DFT results

At the DFT (r2SCAN) level, LaSbSc2O6 in No. 155 (at 8 GPa) shows an electron effective mass of 0.43 electron masses.
At the DFT (PBE) level, MgCdZn3Te5 in R3m shows an electron effective mass of 0.08 electron masses.
According to PBE+D3, InGa5Se4S2 in Cm (+2.4% biaxial strain in the (100) plane) has an electron effective mass of 0.12 electron masses.
At the GLLB-SC level, orthorhombic SiSe2 (+1.5% biaxial strain in the (100) plane) shows an electron effective mass of 0.74 electron masses.